Computed values

TASK run on substitutional Al on an In site with added F near the amorphous HfO2/amorphous In2O3 interface, 3.0 Å into the a-In2O3 from interface 1 (remark: one site in one model; the glass itself may hold the carrier; includes a wider rearrangement of the stack; involves a charge at which the stack's own anions bond to each other; the same calculation in HSE06 missed its lab check) finished: (+1/-1) charge transition level above the a-In2O3 VBM = 0.16 eV